Calculated properties

Cr3Pd2 (I4/mmm), (110) surface, 5.9 Å film / DFT-r2SCAN (remark: doubtful) / magnetic moment per atom 0.8 Bohr magnetons per atom
MgHf4InC2 (P-6m2), Hg-for-In substitution (Hg_In), 1 in every 4 substituted / optB88-vdW / DOS near EF (about ±0.4 eV) 0.499 states/eV per atom